An O atom (bonded to 2 In and 2 Zn; 3.54 Å from the defect) at interstitial H (charge -1; as a hydroxyl; nearest metals Zn at 2.4 Å, In at 2.7 Å, Zn at 2.8 Å, In at 2.9 Å and In at 2.9 Å) in low-density amorphous InGaZnO$_4$ (5.24 g/cm³) was studied in HSE06 on r2SCAN geometries (remark: such values missed their lab check; a learned potential made the glass; it may ionize in a larger cell; metals trap two of the electrons, and in HSE06 such forms are almost never as stable as charge +1; the sign means little, as η is near 1), where its quadrupole coupling C_Q of ¹⁷O equals 1.84 MHz.